With DD-PBE0 on HSE06 geometries, we obtain for a nearest-neighbor Cl_{O}–Ga_{Zr} pair in monoclinic zirconium(IV) oxide (charge -1, spin 1/2, on the O site with 3 Zr at a mean 2.09 Å, about C1 symmetry, nucleus: Zr with 6 O at 2.12 to 2.29 Å and 1 Cl at 2.51 Å, with the most spin) (remark: not checked against measurements; this charge is never the stable one) a quadrupole interaction constant eQV_zz/h for zirconium-91 of -20.6 MHz.